DFT results

Compound  Symmetry  Case  Functional  Remark  Result
HfTiNbN3  P3m1  sulfur incorporated on the nitrogen sublattice (next to 3 Hf and 3 Nb), site fraction 1/27  GGA-PBEsol  doubtful: the result may have an error that comes from the set-up or the analysis  D(E) averaged from about 0.4 eV below to about 0.4 eV above EF 0.403 states/eV per atom
CuIn2S2Se2  C2  neutral sulfur monovacancy, 35 atoms/cell  r2SCAN+D3(BJ)-ATM  -  D(E) averaged from about 0.4 eV below to about 0.4 eV above EF 0.578 states/eV per atom
Ba3Au3Ag2(110)  Cmcm  film thickness 8.8 Å  HSE03  -  work function 2.40 eV
CaAg4Zn2  I4/mmm  -  r2SCAN+rVV10  -  formation energy from the elements -0.16 eV/atom
MgNi5  -  slab model of the (010) surface, approx. thickness 11 Å, Pd instead of the outermost Ni  mBEEF  -  D(E) averaged from about 0.2 eV below to about 0.2 eV above EF 0.616 states/eV per atom; spin polarisation near the Fermi level -40.92 %; largest local magnetic moment (spin contribution) 0.687 μ_B
TiNiZnIn(110)  F-43m  film thickness 8.7 Å  GGA-PBEsol  -  E_surf 1.30 J/m2
Mo3VS3Se5  P3m1  tellurium incorporated on the selenium sublattice (site 4 of 5), site fraction 1/15  r²SCAN  -  D(E) averaged from about 0.4 eV below to about 0.4 eV above EF 0.207 states/eV per atom; spin polarisation near the Fermi level -11.49 %; total spin magnetic moment of the cell 3.063 μ_B; largest local magnetic moment (spin contribution) 1.056 μ_B
HfSn2SiO8  Immm  neutral interstitial lithium, 24 atoms/cell  r²SCAN  -  largest host-atom relaxation distance 0.443 Å